crystal; symmetry; case; functional; result
AuCuSn2; P-31m; +2.4% uniaxial strain along [1-100], other dimensions held; PBE+D3(BJ); "mean density of states in a window of roughly ±0.4 eV centred on EF 0.365 states/eV per atom; strain energy per atom 4.344 meV/atom; uniaxial stress σ (positive in tension) 2.607 GPa"
Ag₇CuNi₄Sn₄; Pm, no. 6; -1% isotropic strain within the (010) plane; DFT (PBE); "mean density of states in a window of roughly ±0.4 eV centred on EF 0.441 states/eV per atom; strain energy per atom 1.349 meV/atom; average in-plane stress (σxx + σyy)/2 (tensile > 0) -1.205 GPa"
Au₃Ag₄In₅; Cm, no. 8; (010) in-plane biaxial strain of -2.25%, no out-of-plane cell relaxation; DFT (PBEsol); "mean density of states in a window of roughly ±0.4 eV centred on EF 0.270 states/eV per atom; average in-plane stress (σxx + σyy)/2 (tensile > 0) -5.223 GPa"
Y₂Ni₈GaAl; Cmmm, no. 65; +1% isotropic strain within the (010) plane; r2SCAN meta-GGA; mean density of states in a window of roughly ±0.4 eV centred on EF 0.618 states/eV per atom
alpha-AgF2; Pbca; -; LAK; mean density of states in a window of roughly ±0.4 eV centred on EF 0.517 states/eV per atom
TiTaWAl₉; Fmm2, no. 42; -; DFT (PBEsol); mean density of states in a window of roughly ±0.4 eV centred on EF 0.260 states/eV per atom
TaNbMo2Ir4Si4; Pm; -; DFT (PBEsol); "mean density of states in a window of roughly ±0.4 eV centred on EF 0.528 states/eV per atom; spin polarization around the Fermi energy 1.82 %; maximum local spin moment 0.344 μ_B"
MoWN2; P-6m2; P-6m2 order with 6% unlike pairs; r2SCAN meta-GGA; "mean density of states in a window of roughly ±0.4 eV centred on EF 0.435 states/eV per atom; total energy minus that of the P6̄m2 configuration in which 12% of pairs are unlike 2.480 meV/atom"